compound & symmetry & functional & shear modulus [GPa] & Young's modulus [GPa] & Poisson ratio & density [g/cm³] & hydrostatic bulk modulus [GPa] & universal anisotropy index \\
\hline
strontium silver bismuth sulfide (SrAgBiS3) & #11 & r²SCAN+rVV10 & 25.9 & 66.7 & 0.29 & 5.69 & 50.9 & 0.73 \\
pekovite (SrSi2B2O8) & - & DFT (r2SCAN) & 62.6 & 155 & 0.24 & 3.37 & 90.5 & 0.72 \\
CsScP2S7 & #5 & r²SCAN+rVV10 & 10.7 & 27.2 & 0.27 & 2.74 & 17.5 & 2.6 \\
VMo5 intermetallic & #65 & DFT (r2SCAN) & 117 & 307 & 0.30 & 9.65 & 262 & 0.35 \\